Calculated properties

Q: What does r2SCAN meta-GGA give for Au2 Sc1 Ti1 in Pmm2, no. 25 (1 + 1 superlattice) (remark: doubtful)?
A: The elastic Debye temperature is 220.6 K.